At the GGA-PBE level, the MgZn₂O₃(001) surface in #71 (4.5 Å thick film) shows a surface energy of 2.0 J/m2. According to GGA-PBEsol, a (100) slab of tin (around 12 angstroms thick, outermost tin swapped out for antimony) (remark: doubtful: the k-mesh, or the interpolation on it, may be too coarse) has a density of states within about 0.2 eV of the Fermi level of 0.504 states/eV per atom.